Calculated properties

P63/mmc Tl(0001) on P42/mnm TiO2(100) | r2SCAN+rVV10 (remark: this method failed a lab check: work of separation) | work of separation W_sep 0.57 J/m^2
I4/mmm NbGa3(001)/I-42m Cu2ZnGeS4(001) | r2SCAN+rVV10 (remark: this method failed a lab check: work of separation) | work of separation W_sep 1.70 J/m^2
R-3m Ti5Al2C3(0001)/F-43m BAs(110) | r2SCAN+rVV10 (remark: this method failed a lab check: work of separation) | work of separation W_sep 3.63 J/m^2
Fm-3m Li2O(111)/R-3m AgScO2(0001) | r2SCAN+rVV10 | work of separation W_sep 1.19 J/m^2 | shortest nearest-neighbour distance across the interface 2.11 Å | interface dipole potential step ΔV -0.07 eV